Relaxed structures from a DFT study of these cases:
- the Ru-Ti pair (Ru on Cu's site and Ti on Cu's site) in Cu (Fm-3m); 108-site supercell
- Ru on Cu's site in Cu (Fm-3m); 108-site supercell
- Ti on Cu's site in Cu (Fm-3m); 108-site supercell

They can include metastable forms, forms that only their symmetry keeps from distorting, and reference structures, such as a clean host or a free molecule. Many lattices were held, and may come from another functional. Learned potentials proposed many of the starting structures, and made any amorphous part.

A supercell with Ru in place of Cu and Ti in place of Cu (106 Cu, 1 Ru and 1 Ti atoms), relaxed in r2SCAN:
108
Lattice="0 0 10.7158 10.7158 0 0 0 10.7158 0" pbc="T T T"
Cu 0.037 0.04 0
Cu 1.803 1.807 0
Cu 5.339 1.805 0
Cu 8.958 1.807 0
Cu 0.008 3.581 0
Cu 3.569 3.575 0
Cu 7.146 3.575 0
Cu 1.796 5.348 0
Cu 5.337 5.341 0
Cu 8.927 5.363 0
Cu 0.018 7.125 0
Cu 3.563 7.136 0
Cu 7.104 7.107 0
Cu 1.781 8.932 0
Cu 5.337 8.902 0
Ti 8.854 9.006 0
Cu 3.569 10.714 0
Ru 7.2 10.66 0
Cu 1.795 0.007 1.793
Cu 5.338 -0.001 1.808
Cu 0.022 1.808 1.802
Cu 3.57 1.792 1.789
Cu 7.145 1.806 1.808
Cu 1.792 3.579 1.791
Cu 5.352 3.574 1.789
Cu 8.936 3.579 1.791
Cu 7.137 5.349 1.793
Cu 0.005 5.356 1.789
Cu 3.565 5.352 1.791
Cu 1.788 7.138 1.789
Cu 5.336 7.121 1.802
Cu 8.926 7.117 1.813
Cu 0.027 8.933 1.813
Cu 3.565 8.924 1.791
Cu 8.973 0.051 1.882
Cu 7.092 8.886 1.882
Cu 0.024 0.009 3.599
Cu 3.564 0.005 3.581
Cu 7.133 0.011 3.589
Cu 1.797 1.796 3.578
Cu 5.349 1.795 3.574
Cu 8.938 1.816 3.607
Cu 0.011 3.582 3.578
Cu 3.57 3.574 3.574
Cu 7.139 3.58 3.581
Cu 5.347 5.347 3.578
Cu 8.935 5.343 3.587
Cu 1.788 5.356 3.574
Cu 0.009 7.135 3.574
Cu 3.562 7.133 3.578
Cu 7.135 7.12 3.599
Cu 1.801 8.925 3.587
Cu 5.328 8.922 3.607
Cu 8.939 8.92 3.58
Cu 1.796 0.005 5.358
Cu 5.347 0.008 5.358
Cu 8.934 0 5.358
Cu 0.018 1.802 5.358
Cu 3.573 1.794 5.358
Cu 7.136 1.797 5.358
Cu 1.793 3.577 5.358
Cu 5.349 3.571 5.358
Cu 8.936 3.582 5.358
Cu 7.139 5.348 5.358
Cu 0.008 5.358 5.358
Cu 3.567 5.351 5.358
Cu 1.786 7.136 5.358
Cu 5.342 7.126 5.358
Cu 8.938 7.135 5.358
Cu 0.009 8.922 5.358
Cu 3.562 8.924 5.358
Cu 7.144 8.926 5.358
Cu 0.024 0.009 7.117
Cu 3.564 0.005 7.135
Cu 7.133 0.011 7.127
Cu 1.797 1.796 7.138
Cu 5.349 1.795 7.142
Cu 8.938 1.816 7.109
Cu 0.011 3.582 7.138
Cu 3.57 3.574 7.142
Cu 7.139 3.58 7.135
Cu 5.347 5.347 7.138
Cu 8.935 5.343 7.129
Cu 1.788 5.356 7.142
Cu 0.009 7.135 7.141
Cu 3.562 7.133 7.138
Cu 7.135 7.12 7.117
Cu 1.801 8.925 7.129
Cu 5.328 8.922 7.109
Cu 8.939 8.92 7.136
Cu 8.973 0.051 8.834
Cu 7.092 8.886 8.834
Cu 1.795 0.007 8.923
Cu 5.338 -0.001 8.908
Cu 0.022 1.808 8.914
Cu 3.57 1.792 8.927
Cu 7.145 1.806 8.908
Cu 1.792 3.579 8.925
Cu 5.352 3.574 8.927
Cu 8.936 3.579 8.925
Cu 7.137 5.349 8.923
Cu 0.005 5.356 8.927
Cu 3.565 5.352 8.925
Cu 1.788 7.138 8.927
Cu 5.336 7.121 8.914
Cu 8.926 7.117 8.903
Cu 0.027 8.933 8.903
Cu 3.565 8.924 8.925

A supercell with Ru in place of Cu and Ti in place of Cu (106 Cu, 1 Ru and 1 Ti atoms), relaxed in r2SCAN:
108
Lattice="0 0 10.7158 10.7158 0 0 0 10.7158 0" pbc="T T T"
Cu 0.004 0 0
Ti 3.552 0 0
Ru 7.162 0 0
Cu 1.749 1.821 0
Cu 5.366 1.832 0
Cu 8.957 1.811 0
Cu 3.566 3.573 0
Cu 7.158 3.587 0
Cu 10.706 3.601 0
Cu 1.789 5.358 0
Cu 5.356 5.358 0
Cu 8.928 5.358 0
Cu 3.566 7.143 0
Cu 7.158 7.129 0
Cu 10.706 7.115 0
Cu 1.749 8.895 0
Cu 5.366 8.884 0
Cu 8.957 8.904 0
Cu 1.749 0 1.821
Cu 5.366 0 1.832
Cu 8.957 0 1.811
Cu 3.557 1.821 1.821
Cu 7.16 1.814 1.814
Cu 10.713 1.799 1.799
Cu 1.776 3.586 1.796
Cu 5.359 3.585 1.796
Cu 8.937 3.586 1.796
Cu -0.001 5.358 1.796
Cu 3.57 5.358 1.788
Cu 7.146 5.358 1.791
Cu 1.776 7.13 1.796
Cu 5.359 7.131 1.796
Cu 8.937 7.13 1.796
Cu 3.557 8.895 1.821
Cu 7.16 8.902 1.814
Cu 10.713 8.917 1.799
Cu 3.566 0 3.573
Cu 7.158 0 3.587
Cu 10.706 0 3.601
Cu 1.776 1.796 3.586
Cu 5.359 1.796 3.585
Cu 8.937 1.796 3.586
Cu 0 3.58 3.58
Cu 3.572 3.589 3.589
Cu 7.147 3.581 3.581
Cu 1.785 5.358 3.579
Cu 5.36 5.358 3.578
Cu 8.932 5.358 3.58
Cu 0 7.136 3.58
Cu 3.572 7.127 3.589
Cu 7.147 7.135 3.581
Cu 1.776 8.92 3.586
Cu 5.359 8.92 3.585
Cu 8.937 8.92 3.586
Cu 1.789 0 5.358
Cu 5.356 0 5.358
Cu 8.928 0 5.358
Cu -0.001 1.796 5.358
Cu 3.57 1.788 5.358
Cu 7.146 1.791 5.358
Cu 1.785 3.579 5.358
Cu 5.36 3.578 5.358
Cu 8.932 3.58 5.358
Cu 0 5.358 5.358
Cu 3.574 5.358 5.358
Cu 7.147 5.358 5.358
Cu 1.785 7.137 5.358
Cu 5.36 7.137 5.358
Cu 8.932 7.136 5.358
Cu -0.001 8.919 5.358
Cu 3.57 8.928 5.358
Cu 7.146 8.924 5.358
Cu 3.566 0 7.143
Cu 7.158 0 7.129
Cu 10.706 0 7.115
Cu 1.776 1.796 7.13
Cu 5.359 1.796 7.131
Cu 8.937 1.796 7.13
Cu 0 3.58 7.136
Cu 3.572 3.589 7.127
Cu 7.147 3.581 7.135
Cu 1.785 5.358 7.137
Cu 5.36 5.358 7.137
Cu 8.932 5.358 7.136
Cu 0 7.136 7.136
Cu 3.572 7.127 7.127
Cu 7.147 7.135 7.135
Cu 1.776 8.92 7.13
Cu 5.359 8.92 7.131
Cu 8.937 8.92 7.13
Cu 1.749 0 8.895
Cu 5.366 0 8.884
Cu 8.957 0 8.904
Cu 3.557 1.821 8.895
Cu 7.16 1.814 8.902
Cu 10.713 1.799 8.917
Cu 1.776 3.586 8.92
Cu 5.359 3.585 8.92
Cu 8.937 3.586 8.92
Cu -0.001 5.358 8.919
Cu 3.57 5.358 8.928
Cu 7.146 5.358 8.924
Cu 1.776 7.13 8.92
Cu 5.359 7.131 8.92
Cu 8.937 7.13 8.92
Cu 3.557 8.895 8.895
Cu 7.16 8.902 8.902
Cu 10.713 8.917 8.917

A supercell with Ru in place of Cu and Ti in place of Cu (106 Cu, 1 Ru and 1 Ti atoms), relaxed in r2SCAN:
108
Lattice="0 0 10.7158 10.7158 0 0 0 10.7158 0" pbc="T T T"
Cu 1.804 1.787 0.018
Cu 5.328 1.807 0.008
Cu 8.953 1.809 0
Cu 0.014 3.586 0.01
Cu 3.566 3.583 0.005
Cu 7.137 3.582 0.009
Cu 1.789 5.361 0.006
Cu 5.35 5.362 0.005
Cu 8.931 5.375 0.018
Cu 0.011 7.138 0.005
Cu 3.565 7.136 0.005
Cu 7.138 7.142 0.005
Cu 1.791 8.922 0.005
Cu 5.333 8.905 0.003
Cu 8.951 8.9 0.008
Cu 0.01 10.709 0.009
Cu 3.57 10.71 0.005
Ru 7.136 10.708 0.006
Cu 0.008 1.791 1.793
Cu 3.57 1.79 1.788
Cu 7.142 1.806 1.808
Cu 1.792 3.58 1.789
Cu 5.347 3.584 1.792
Cu 8.934 3.58 1.793
Cu 0.008 5.363 1.789
Cu 3.568 5.362 1.79
Cu 7.138 5.364 1.788
Cu 1.79 7.14 1.79
Cu 5.348 7.138 1.792
Cu 8.934 7.142 1.788
Cu 0.012 8.919 1.792
Cu 3.566 8.92 1.792
Cu 7.138 8.903 1.81
Cu 1.792 10.71 1.788
Cu 5.331 10.71 1.81
Cu 8.95 10.714 1.808
Cu 1.805 1.789 3.557
Cu 5.337 1.792 3.564
Cu 8.935 1.791 3.582
Cu 0.011 3.583 3.564
Cu 3.568 3.58 3.57
Cu 7.136 3.587 3.57
Cu 1.789 5.361 3.569
Cu 5.349 5.363 3.571
Cu 8.933 5.377 3.557
Cu 0.008 7.14 3.57
Cu 3.568 7.14 3.572
Cu 7.138 7.134 3.576
Cu 1.791 8.921 3.571
Cu 5.347 8.919 3.577
Cu 8.936 8.909 3.564
Cu 0.015 10.708 3.57
Cu 3.562 10.71 3.576
Cu 7.136 10.708 3.565
Cu 0.036 1.79 5.327
Cu 7.114 1.789 5.33
Cu 1.795 3.582 5.35
Cu 5.342 3.584 5.35
Cu 8.934 3.608 5.327
Cu 0.01 5.367 5.35
Cu 0.012 8.914 5.35
Cu 8.933 10.686 5.33
Cu 3.568 1.79 5.357
Cu 3.568 5.363 5.353
Cu 7.136 5.364 5.353
Cu 1.791 7.14 5.353
Cu 5.348 7.14 5.354
Cu 8.934 7.139 5.357
Cu 3.568 8.92 5.354
Cu 7.137 8.917 5.35
Cu 1.792 10.708 5.353
Cu 5.345 10.709 5.35
Cu 1.786 1.789 7.14
Cu 5.353 1.791 7.136
Ti 8.939 1.795 7.139
Cu 0.034 3.606 7.143
Cu 3.568 3.576 7.14
Cu 7.113 3.605 7.141
Cu 1.802 5.374 7.141
Cu 5.338 5.374 7.14
Cu 8.933 5.358 7.14
Cu 0.004 7.14 7.14
Cu 3.569 7.141 7.14
Cu 7.142 7.136 7.136
Cu 1.802 8.91 7.14
Cu 5.337 8.909 7.137
Cu 8.935 8.925 7.136
Cu 0.033 10.685 7.141
Cu 3.564 10.714 7.136
Cu 7.113 10.685 7.139
Cu 3.564 1.793 8.925
Cu 7.118 1.806 8.935
Cu 1.797 3.585 8.935
Cu 5.34 3.59 8.931
Cu 0.013 5.369 8.935
Cu 3.567 5.364 8.931
Cu 7.134 5.368 8.936
Cu 1.792 7.139 8.931
Cu 5.346 7.136 8.929
Cu 8.937 7.136 8.925
Cu 0.018 8.912 8.931
Cu 3.564 8.918 8.929
Cu 7.136 8.897 8.914
Cu 1.796 10.706 8.936
Cu 5.325 10.708 8.914
Cu 8.95 10.69 8.935
Cu 0.042 1.793 8.956
Cu 8.937 3.614 8.956
